Simulation summary

formula; symmetry; case; functional; result
Pt3Hg; No. 221; -; PET-MAD-S 1.6 (machine-learned potential); V/N 16.5 A^3/atom
(11-20)-oriented CdZnTe2 surface; No. 156; slab thickness = 6.6 Å; DFT (r2SCAN); VBM depth below vacuum 5.71 eV